{"formula": "Fr2CsI3Cl6", "sg": "C2/m", "xc": "r2SCAN", "mean distance from Fr to its 8 nearest neighbours [Å]": 3.733, "mean distance from Cs to its 8 nearest neighbours [Å]": 3.703}